HSE06 gives a neutral Hf vacancy in Hf2SnGeO8 (C2/m) (36-atom cell, from the pure elements) (remark: doubtful: it includes the strain energy of another functional's geometry) a formation energy of 17.68 eV.

AM05 gives Cd at the vanadium position (Cd_V) in MgV2O5 (magnesium vanadium oxide) (Cmcm, #63) (dopant: Cd, 8.33%) a net magnetic moment of the simulation cell (spin only) of 8.998 Bohr magnetons and a largest single-site spin moment (m_max) of 0.959 Bohr magnetons.

PET-MAD-S 1.6 (machine-learned potential) gives RbCl2F (P4/mmm, #123) a modulus of rigidity (Hill average) of 6.58 GPa, an isotropic Young's modulus in the Voigt–Reuss–Hill (VRH) scheme of 17.96 GPa, a C11 of 32.01 GPa, a C12 of 14.64 GPa, a C13 of 6.63 GPa and a C33 of 90.93 GPa.

GGA-PBEsol gives the (10-10) surface of MnCuGa (P-62m) (20.1 Å film) a WF of 4.66 eV.

PET-OMat-S (machine-learned potential) predicts that ordered VSe0.5S0.5 (Pmc21, #26) has a B_0 of 99 GPa.

HSE06 gives a (100)-oriented surface of W-Co-Ni compound WCoNi2 (I4/mmm, #139) (3.5 Å slab) a calculated bandgap energy of 0.00 eV.

GGA-PBEsol gives the Y3Fe2B2N3 (100) surface (I4/mmm, #139) (5.1 Å slab) an E_surf of 2.55 J m-2.

HSEsol+SOC predicts that a (110)-oriented surface of HgS (mercury(II) sulfide) (P42/mnm, #136) (12.7 Å slab) has an E_vac − E_CBM of 5.05 eV.

r²SCAN predicts that Ge at the O position (GeO) (next to 1 Mg and 2 Mo) in wolframite-type magnesium molybdate (P2/c, #13) (1-in-16 replacement) has a net magnetic moment of the simulation cell (spin only) of 0.000 Bohr magnetons.

HSE06 predicts that HfZrSi4 (P-1) has a N(E) within ~0.4 eV of E_F of 0.237 states/eV per atom, a highest phonon frequency at q = 0 for the cell used in the calculation of 450.2 cm⁻¹ and a ΔE_mix vs. Cmcm HfSi2 and Cmcm ZrSi2 of -0.639 meV per atom.

GGA-PBEsol gives a (10-10)-oriented surface of La3ZnAl3Si2 (lanthanum zinc aluminum silicide) (P-62m, #189) (18.7 Å slab) a WF of 2.53 eV.

MACE-MPA-0+D3(BJ) (machine-learned potential) gives Ge at the O position (GeO) (site 1 of 4) in Ba2ZnO3 (barium zinc oxide) (C2/c, #15) (1-in-12 replacement) a substitution energy E_sub of 5.87 eV.